First-principles data

Task: estimate the MACE-MPA-0 (machine-learned potential) result for a (001) slab of AlLiSi [P4/nmm] (19.9 Å thick film).
Answer: γ_surf 0.4 J m⁻²